Computed values

r²SCAN+rVV10 run on La8As3Te4Se (space group R-3m) finished: mean Bader basin volume (La) = 24.0 Å³, mean Bader basin volume (As) = 35.5 Å³, mean Bader basin volume (Te) = 42.5 Å³, mean Bader basin volume (Se) = 33.8 Å³